DFT results

According to r2SCAN, TiSn4Se10 [C2/m] has a calculated direct band gap of 0.793 eV.
According to r2SCAN+SOC, the (001) orthorhombic Cu₃Ge surface (4.5 Å film) (remark: doubtful) has an electronic DOS in a window of about ±0.2 eV centered on the Fermi energy of 0.316 states/eV per atom.
At the rVV10 level, a neutral Se monovacancy (site 2 of 5) in Hf₄S₂Se₅Te [#6] (48-atom cell) shows a calculated energy gap between occupied and unoccupied states of 0.000 eV.
At the PET-MAD-S 1.6+D3(BJ) (machine-learned potential) level, InSiS3 [P-31m] shows an elastic stiffness constant C44 of 7.98 GPa and a Voigt-Reuss-Hill Poisson ratio ν_VRH of 0.267.
According to r2SCAN, neutral Ni on the Al site (site 4 of 4) in Al₇Ni₅Rh₂ [#10] (28-atom cell) has a mean outward relaxation of the nearest neighbours around the defect of 0.004 Å and a largest atomic shift in the host crystal of 0.044 Å.
According to PET-OMat-S (machine-learned potential), a neutral Mg monovacancy in ordered Mg₀.₂₅Hg₀.₇₅Te [#31] (32-atom cell, from the pure elements) has a formation energy E_f of 2.73 eV.
According to WC, Cu substituting for Au in Ca2Pd3AuSi4 [P-4m2] (1 in 4) has an electronic DOS in a window of about ±0.4 eV centered on the Fermi energy of 0.467 states/eV per atom.
At the HSE06 level, SrSiBi₂O₈ [#147] shows a formation energy per atom of -1.44 eV atom⁻¹.
According to r2SCAN, a neutral Y interstitial in Al₉Y₂Sr [#166] (48-atom cell) has a largest atomic shift in the host crystal of 1.307 Å.
According to HSEsol+SOC, the (110) surface of LaRhP [I41md] (7.2 Å film) has a WF of 3.40 eV.
At the LDA level, a neutral vanadium interstitial in Al₂VCl₈ [#15] (44-atom cell, from the pure elements) (remark: doubtful: it includes the strain energy of another functional's geometry) shows a formation energy E_f of 2.59 eV.
At the PBEsol level, ZnCdBa₂O₂S₂ [#156] shows a lowest zone-centre optic mode frequency (negative when imaginary) of 48.92 cm-1.